Calculations on Co diffusing interstitially in Ge (1+ charge state, unpaired electrons: 2) with r2SCAN meta-GGA (remark: The search reached its limit of time before it had tried every likely hop, so a lower path is likelier than usual) yield a ΔE_m for 3D migration of 0.35 eV.

With r2SCAN meta-GGA, we obtain for Ga diffusing interstitially in hexagonal La₂O₃ (3+ charge state) (remark: The lowest form's or the saddle's largest moves, in the smaller cell and then in HSE06, add up to over 0.8 Å, so HSE06's value is less sure) an energy barrier for migration within the (0 0 1) plane of 0.87 eV and an upper bound to the energy barrier for migration in three dimensions of 2.49 eV.

Calculations on N diffusing interstitially in rutile GeO₂ (1- charge state) with HSE06 hybrid DFT (remark: this method missed its lab check) yield a ΔE_m for three-dimensional migration of 2.31 eV.

Calculations on Co diffusing interstitially in ZnTe (1+ charge state, unpaired electrons: 2) with HSE06 hybrid DFT (remark: The search reached its limit of time before it had tried every likely hop, so a lower path is likelier than usual) yield a ΔE_m for 3D migration of 0.40 eV.

Calculations on Mn diffusing interstitially in GaP (neutral charge state, unpaired electrons: 3) with HSE06 hybrid DFT yield a ΔE_m for 3D migration of 0.56 eV.

Calculations on N-vacancy-assisted migration of N-site C in hexagonal BN (neutral charge state) with RPA+ on r2SCAN's orbitals (remark: this method missed its lab check) yield a ΔE_m for three-dimensional migration of 6.01 eV.

With r2SCAN meta-GGA, we obtain for As diffusing interstitially in bulk 2H-WSe₂ (neutral charge state, unpaired electrons: 1) an energy barrier for migration within the (0 0 1) plane of 0.89 eV and an upper bound to the energy barrier for migration in three dimensions of 2.71 eV.

Calculations on Cl migration by the vacancy mechanism in Al2O3 (θ-phase, on O's site, paired with a vacancy of O, charge +1) with HSE06 hybrid DFT (remark: At the highest saddle the closed shell isn't the lowest electronic state; this method missed its lab check) yield a diffusion barrier along [0 1 0] of 4.70 eV.

With HSE06 hybrid DFT, we obtain for Al diffusing interstitially in MgO (3+ charge state) a ΔE_m for 3D migration of 1.22 eV.

Calculations on Al diffusing interstitially in rutile TiO₂ (3+ charge state) with r2SCAN meta-GGA yield a migration energy barrier along the [0 0 1] direction of 0.34 eV and an upper bound to the energy barrier for migration in three dimensions of 1.59 eV.

Calculations on Ca diffusing interstitially in diamond-cubic C (2+ charge state, unpaired electrons: 2) with r2SCAN meta-GGA (remark: In r2SCAN a form with the displaced host atom further from the guest, or the host further rearranged, lies up to 0.6 eV below the lowest compact form; If the spin changes on the way, to 0 unpaired electrons, the barrier in r2SCAN could be as low as 2.29 eV, or lower if opposite spins part; If the spin changes on the way, to 0 unpaired electrons, the barrier in HSE06 could be as low as 2.50 eV, or lower if opposite spins part) yield a ΔE_m for 3D migration of 2.46 eV.

With r2SCAN meta-GGA, we obtain for O-vacancy-assisted migration of O-site C in monoclinic HfO₂ (neutral charge state) a migration energy barrier along the [0 1 0] direction of 2.71 eV, a highest transition-state energy among solute hops of 2.71 eV, an upper-bound estimate of the (1 0 0) in-plane migration energy barrier of 3.03 eV and an upper bound to the energy barrier for migration in three dimensions of 3.13 eV.

Calculations on Ca diffusing interstitially in InP (2+ charge state) with r2SCAN meta-GGA yield a ΔE_m for 3D migration of 1.35 eV.

With HSE06 hybrid DFT, we obtain for Pd diffusing interstitially in zincblende ZnS (neutral charge state) a ΔE_m for 3D migration of 0.43 eV.

With r2SCAN meta-GGA, we obtain for O vacancy diffusion in CaO (2+ charge state) (remark: not checked against measurements) a migration barrier for the shortest hop (3.39 Å) of 1.86 eV.

With CCSD(T) embedded in RPA+, we obtain for Ti diffusing interstitially in ZnO (4+ charge state) (remark: In r2SCAN a form with the displaced host atom further from the guest, or the host further rearranged, lies up to 0.5 eV below the lowest compact form; this method missed its lab check) a (0 0 1) in-plane migration barrier of 1.48 eV.

Calculations on Li diffusing interstitially in rutile SnO₂ (1+ charge state) with HSE06 hybrid DFT yield a migration energy barrier along the [0 0 1] direction of 0.15 eV.

Calculations on F diffusing interstitially in GaAs (1- charge state) with r2SCAN meta-GGA yield a ΔE_m for 3D migration of 1.05 eV.

Calculations on Cr diffusing interstitially in bulk 2H-WS₂ (1+ charge state, unpaired electrons: 5) with HSE06 hybrid DFT yield an energy barrier for migration within the (0 0 1) plane of 0.56 eV.

Calculations on Ni migration by the interstitial mechanism in LiTaO3 [R3c] (rhombohedral, charge 0) with HSE06 hybrid DFT yield an energy barrier for migration within the (0 0 1) plane of 0.74 eV.

Calculations on He diffusing interstitially in AlAs (neutral charge state) with r2SCAN meta-GGA yield a ΔE_m for three-dimensional migration of 0.74 eV.

With r2SCAN meta-GGA, we obtain for Li diffusing interstitially in α-quartz SiO₂ (1+ charge state) a migration energy barrier along the [0 0 1] direction of 0.14 eV and an upper bound to the energy barrier for migration in three dimensions of 1.03 eV.

With r2SCAN on a learned potential's paths, we obtain for O vacancy diffusion in defect spinel Ti₃Zn₂O₈ (ion charge: -2, path: the easiest) an E_m of 0.90 eV.

With RPA+ on r2SCAN's orbitals, we obtain for Mo diffusing interstitially in Si (neutral charge state) (remark: At the highest saddle the closed shell isn't the lowest electronic state; If the spin changes on the way, to 2 unpaired electrons, the barrier in r2SCAN could be as low as 2.26 eV; If the spin changes on the way, to 2 unpaired electrons, the barrier in HSE06 could be as low as 2.20 eV; If the spin changes on the way, to 4 unpaired electrons, the barrier in r2SCAN in the smaller cell could be as low as 2.32 eV; r2SCAN's gap at that k-point is only 0.20 eV in one structure, and the RPA is unsure at small gaps) a ΔE_m for three-dimensional migration of 2.55 eV.